{"formula": "HfZrCu2Ga2", "sg": "P-6m2", "xc": "r2SCAN meta-GGA", "plasma frequency [eV]": 2.71, "RMS Fermi velocity [×10⁵ m/s]": 4.63, "ρ0λ product [×10⁻¹⁶ Ω m²]": 33.4, "minimum plasma energy ħω_p [eV]": 2.03, "highest plasma frequency ωp in any direction [eV]": 3.00, "product of resistivity and electron mean free path along the most favourable axis [×10⁻¹⁶ Ω m²]": 28.4}